{"formula": "tetragonal Na₂ZnSiTe₄", "sg": "I-4, tetragonal", "xc": "HSE06", "remark": "doubtful: it relaxed to a cell whose proportions differ from the given one's by over 8%", "formation energy [eV per atom]": -0.61}
{"formula": "cubic Au₂CoSn", "sg": "F-43m, cubic", "xc": "MACE-MPA-0 (machine-learned potential)", "formation energy [eV per atom]": 0.16}